Computed values

| Formula | System | Method | Remark | Result |
|---|---|---|---|---|
| amorphous InGaZnO4 of low density (5.53 g/cm³) | O atom (bonded to 2 In and 1 Ga; 3.48 Å from the defect) at interstitial H (charge -1; as a hydroxyl; nearest metals Zn at 2.3 Å, Zn at 2.4 Å, Ga at 3.0 Å, In at 3.0 Å and Zn at 3.0 Å) | r²SCAN | such values missed their lab check; a learned potential made the glass; metals trap two of the electrons, and in HSE06 such forms are almost never as stable as charge +1; includes a lasting rearrangement of the glass | quadrupole coupling C_Q of ¹⁷O 5.25 MHz; field-gradient asymmetry η 0.36 |
| non-crystalline Ga-Zn oxide of metal composition Ga:Zn = 1:2 | O atom (bonded to 4 Zn; 3.72 Å from the defect) at an O vacancy holding one H (charge -1; as H on metal; the missing O was bonded to 1 Ga and 3 Zn; nearest metals Zn at 1.5 Å, Zn at 1.6 Å, Zn at 1.8 Å, Zn at 2.0 Å and Zn at 3.3 Å) | LAK on r²SCAN geometries | such values missed their lab check; a learned potential made the glass; metals trap two of the electrons, and in HSE06 such forms are almost never as stable as charge +1 | quadrupole coupling C_Q of ¹⁷O -2.32 MHz |
| non-crystalline In-Ga oxide of metal composition In:Ga = 1:2 | O atom (bonded to 4 Ga at 1.88 to 2.07 Å), quenched, defect-free, sample ID 2 | LAK on r²SCAN geometries | such values missed their lab check; a learned potential made the glass | quadrupole coupling C_Q of ¹⁷O 1.80 MHz |
| amorphous oxide with a metal composition of In:Ga:Zn = 1:3:2 | O atom (bonded to 2 Ga and 2 Zn; 2.48 Å from the defect) (the higher in coupling of 2 such) at an O vacancy holding two H (charge 0; as two H on metals; the missing O was bonded to 1 Ga and 3 Zn; nearest metals Ga at 1.8 Å, Zn at 2.0 Å, Zn at 2.2 Å, Zn at 2.2 Å and Ga at 3.0 Å) | LAK on r²SCAN geometries | such values missed their lab check; a learned potential made the glass; the sign means little, as η is near 1 | quadrupole coupling C_Q of ¹⁷O 2.75 MHz |